First-principles data

[SevenNet-l3i5 (machine-learned potential)] NiAuSn2 [Pmmn, #59]: minimum optical phonon frequency ω_min at the Γ point (imaginary modes negative) = 23.02 cm⁻¹
[MACE-MPA-0 (machine-learned potential)] Rb2VCl3F [Immm] (remark: not the ground state): minimum optical phonon frequency ω_min at the Γ point (imaginary modes negative) = 39.17 cm⁻¹
[GGA-PBEsol] ordered Sn0.2Ge0.8S0.4Te0.6 [R3m, #160]: minimum optical phonon frequency ω_min at the Γ point (imaginary modes negative) = 36.92 cm⁻¹
[GGA-PBEsol] ordered YGa0.2Al0.8 [P4/mmm, #123]: minimum optical phonon frequency ω_min at the Γ point (imaginary modes negative) = 67.02 cm⁻¹
[PET-OMat-S (machine-learned potential)] CaMg2Cu4 [I4/mmm, #139]: minimum optical phonon frequency ω_min at the Γ point (imaginary modes negative) = -35.92 cm⁻¹
[GGA-PBEsol] Pd2Ag7 [P-31m, #162]: minimum optical phonon frequency ω_min at the Γ point (imaginary modes negative) = 72.18 cm⁻¹
[PET-OMAD-S (machine-learned potential)] CaYTeSe [R3m]: minimum optical phonon frequency ω_min at the Γ point (imaginary modes negative) = 122.8 cm⁻¹
[SevenNet-0 (machine-learned potential)] Ni4CuSe8 [F-43m]: minimum optical phonon frequency ω_min at the Γ point (imaginary modes negative) = 40.17 cm⁻¹
[GGA-PBEsol] Ti4CrGe3 [I4/mcm, #140]: minimum optical phonon frequency ω_min at the Γ point (imaginary modes negative) = 90.06 cm⁻¹
[LDA] TiAl8 [I4/mmm, #139]: minimum optical phonon frequency ω_min at the Γ point (imaginary modes negative) = 131.4 cm⁻¹
[PET-OMAD-S (machine-learned potential)] Sc3RhGa2 [P4/mmm, #123]: minimum optical phonon frequency ω_min at the Γ point (imaginary modes negative) = 100.7 cm⁻¹
[GGA-PBEsol] Mo4Rh5Zn [P4/mmm, #123]: minimum optical phonon frequency ω_min at the Γ point (imaginary modes negative) = 64.00 cm⁻¹
[GGA-PBEsol] Ta4NbMo5 [P4/mmm]: minimum optical phonon frequency ω_min at the Γ point (imaginary modes negative) = 45.01 cm⁻¹
[GGA-PBEsol] LaAlGe2 [Cmcm]: minimum optical phonon frequency ω_min at the Γ point (imaginary modes negative) = 31.49 cm⁻¹
[MACE-MPA-0 (machine-learned potential)] Zr2Ta3C5 [I4/mmm, #139]: minimum optical phonon frequency ω_min at the Γ point (imaginary modes negative) = 94.95 cm⁻¹
[GGA-PBEsol] BaSr4Ca8 [C2/m, #12]: minimum optical phonon frequency ω_min at the Γ point (imaginary modes negative) = 28.23 cm⁻¹